Compound & System & Functional & Remark & Mean Born effective charge of Mg [e] & Mean Born effective charge of Hf [e] & Mean Born effective charge of O [e] \\
\hline
t-phase (P42/nmc) HfO2 with Mg dopants on 3.12% of cation sites and both compensating (1.56%) and uncompensated (3.12%) vacancies on the O sublattice & cell and ions relaxed to zero stress, single Hf31MgO61 SQS cell & r2SCAN+rVV10 & the tetragonal cell is distorted, and is tetragonal only on average; the cell is held, and may deform if free; the atoms moved further after the cell was relaxed, which leaves some stress & 2.32 & 5.09 & -2.63 \\